Simulation summary

periclase (MgO), As substitutional on Mg, +3 charge state, 1 × 10²⁰ defects per cm³, excluding phonon scattering by free carriers by HSE06 (partly with r2SCAN force constants) + T-matrix and Boltzmann transport (remark: the same calculation in r2SCAN missed its lab check on dopants that give free carriers; the defect's scattering is probably a little low) -> average phonon-defect relaxation rate 1/τ at 2 THz, force-constant change only 0.76 ns⁻¹, average phonon-defect relaxation rate 1/τ at 3 THz, force-constant change only 3.2 ns⁻¹, average phonon-defect relaxation rate 1/τ at 4 THz, force-constant change only 8.4 ns⁻¹, average phonon-defect relaxation rate 1/τ at 6 THz, force-constant change only 97 ns⁻¹, average phonon-defect relaxation rate 1/τ at 8 THz, force-constant change only 120 ns⁻¹, average phonon-defect relaxation rate 1/τ at 12 THz, force-constant change only 200 ns⁻¹
zinc-blende GaSb in F-43m, Al on Ga's site, neutral, 1e20 defects/cm³ by PBEsol (partly with r2SCAN force constants) + T-matrix and Boltzmann transport (remark: the same calculation in r2SCAN missed its lab check; the host's gap nearly or wholly closes in this functional) -> average phonon-defect relaxation rate 1/τ at 0.5 THz, force-constant change only 0.0010 ns⁻¹, average phonon-defect relaxation rate 1/τ at 1 THz, force-constant change only 0.038 ns⁻¹, average phonon-defect relaxation rate 1/τ at 1.5 THz, force-constant change only 1.2 ns⁻¹, average phonon-defect relaxation rate 1/τ at 2 THz, force-constant change only 1.0 ns⁻¹, average phonon-defect relaxation rate 1/τ at 3 THz, force-constant change only 0.083 ns⁻¹